Compound & Symmetry & Theory & Largest atomic moment [μB] & Magnetisation [T] & Lead of parallel spins over the best other order [meV per magnetic atom] \\
\hline
FeMnRbS$_3$ & C2/m, No. 12 & r2SCAN & 3.63 & 0.00 & -498 \\